DFT results

DFT (r2SCAN) gives SrSi [Cmcm] an electric field gradient V_zz at Si of 2.98 ×10²¹ V/m² and an electric field gradient asymmetry η at the silicon nucleus of 0.90.

r²SCAN+rVV10 predicts that Ba8NiCu2 [C2/m] has a nearest-neighbour spacing d(Cu–Cu) of 2.43 Å, a NN Ba–Ni separation of 2.99 Å and a NN Ba–Cu separation of 3.26 Å.

DFT (r2SCAN) predicts that Li2EuGeSeS3 [Cm] has an electric field gradient V_zz at Li of 0.185 ×10²¹ V/m², an electric field gradient asymmetry η at the lithium nucleus of 0.16, a magnitude of the Li quadrupole coupling constant of 0.179 MHz, a highest zero-field quadrupole resonance frequency of the Li nuclei of 0.090 MHz, an electric field gradient V_zz at Eu of -2.17 ×10²¹ V/m² and an electric field gradient asymmetry η at the europium nucleus of 0.54.

DFT (r2SCAN) gives K2LiAgF6 [Fm-3m] an electron effective mass of 5.30 m0.

r²SCAN+rVV10 predicts that Cs3LiMg2Cl8 [P-3m1] has a ⟨V_Bader⟩(Cs) of 37.9 Å3, a ⟨V_Bader⟩(Li) of 3.8 Å3, a ⟨V_Bader⟩(Mg) of 5.9 Å3 and a ⟨V_Bader⟩(Cl) of 36.4 Å3.

DFT (r2SCAN) gives LaSi5 [Immm] (remark: metallic, and in good metals electrons carry most of the heat) a bulk modulus divided by modulus of rigidity of 1.71, a longitudinal sound velocity v_L of 5.96 km/s, a transverse wave speed c_T of 3.42 km/s, an average elastic wave velocity v_m of 3.80 km/s, a T_Debye of 426 K and a theoretical minimum κ_L of 1.0 W/(m K).

r²SCAN+U gives KNiFeF6 [P312] a J_s of 0.25 T.

hybrid DFT (HSE06) gives Li6TcO6 [P-1] a calculated lowest direct bandgap of 1.41 eV.

DFT (r2SCAN) predicts that La2NiPtP2 [P-6m2] has an elastic stiffness constant C11 of 202 GPa, an elastic stiffness constant C12 of 101 GPa, an elastic stiffness constant C13 of 79.4 GPa, an elastic stiffness constant C33 of 156 GPa and an elastic stiffness constant C44 of 48.0 GPa.

hybrid DFT (HSE06) gives KTP-type RbSc(AsO4)F a calculated lowest direct bandgap of 6.31 eV and a bandgap calculated with spin–orbit coupling (SOC) of 6.28 eV.

hybrid DFT (HSE06) gives K2LiAsBr6 [R-3] a calculated lowest direct bandgap of 3.56 eV and a bandgap calculated with spin–orbit coupling (SOC) of 3.25 eV.

DFT (r2SCAN) predicts that Mg3Pt4Cu [P4/mmm] has a plasma energy of 5.98 eV, a v_F,rms of 9.13 ×10⁵ m/s, a ρλ of 13.2 ×10⁻¹⁶ Ω m², a minimum plasma frequency of 5.75 eV, a highest plasma frequency ω_p in any direction of 6.09 eV and a product of bulk resistivity and mean free path (ρ_0λ) along the optimal axis of 13.0 ×10⁻¹⁶ Ω m².

DFT (r2SCAN) gives CePdGe [Pnma] an enthalpy of formation of -1.0 eV atom⁻¹.

DFT (r2SCAN) predicts that LaHf2Fe9 [R-3m] has a Fermi-level DOS including spin-orbit effects of 0.52 per eV per atom and an E_coh (SOC) of 4.85 eV atom⁻¹.

r²SCAN+U predicts that rock salt MnO [Fm-3m] has an energy separation to the next valence band of the same spin of 0.00 eV.

r²SCAN+rVV10 gives Ba7SrAu3 [Cm] a ⟨V_Bader⟩(Ba) of 52.2 Å3, a ⟨V_Bader⟩(Sr) of 44.0 Å3 and a ⟨V_Bader⟩(Au) of 49.8 Å3.